With r²SCAN with spin–orbit coupling, we obtain for hole carriers in Sr₂AgCuO₄ (P4/mmm) (remark: The undoped crystal's own electrons and holes change the coefficient by 10 μV/K or more up to 10²¹ per cm³ at 300 K, up to 10²¹ at 600 K and up to 10²¹ at 900 K, and the second set's often at heavier doping and lower temperature too. Those values hang on the overlap, and on giving electrons and holes the same relaxation time. r2SCAN can close a real gap. HSE06 gives these bands no gap) a thermoelectric power (TEP) at 600 K with doping of 1e+18 per cubic centimetre of 13 μV K⁻¹, a thermoelectric power (TEP) at 600 K with doping of 1e+19 per cubic centimetre of 13 μV K⁻¹, a thermoelectric power (TEP) at 600 K with doping of 1e+20 per cubic centimetre of 13 μV K⁻¹ and a thermoelectric power (TEP) at 600 K with doping of 1e+21 per cubic centimetre of 10 μV K⁻¹.
Calculations on electrons as charge carriers in maximum microcline (KAlSi₃O₈) with HSE06 with spin–orbit coupling yield a thermoelectric power (TEP) at 600 K with doping of 1e+18 per cubic centimetre of -495 μV K⁻¹, a thermoelectric power (TEP) at 600 K with doping of 1e+19 per cubic centimetre of -299 μV K⁻¹ and a thermoelectric power (TEP) at 600 K with doping of 1e+20 per cubic centimetre of -124 μV K⁻¹.
With r²SCAN with spin–orbit coupling, we obtain for electrons as charge carriers in low-pressure Mg₃BN₃ a thermoelectric power (TEP) at 600 K with doping of 1e+18 per cubic centimetre of -456 μV K⁻¹, a thermoelectric power (TEP) at 600 K with doping of 1e+19 per cubic centimetre of -262 μV K⁻¹ and a thermoelectric power (TEP) at 600 K with doping of 1e+20 per cubic centimetre of -92 μV K⁻¹.
With HSE06 with spin–orbit coupling, we obtain for hole carriers in CIPS (CuInP₂S₆) (Cc) a thermoelectric power (TEP) at 600 K with doping of 1e+18 per cubic centimetre of 765 μV K⁻¹, a thermoelectric power (TEP) at 600 K with doping of 1e+19 per cubic centimetre of 567 μV K⁻¹, a thermoelectric power (TEP) at 600 K with doping of 1e+20 per cubic centimetre of 369 μV K⁻¹ and a thermoelectric power (TEP) at 600 K with doping of 1e+21 per cubic centimetre of 174 μV K⁻¹.